We ran DD-RSH-CAM on the cesium hafnium oxide Cs2HfO3 (space group Cmcm) and found that its calculated E_gap is 6.98 eV.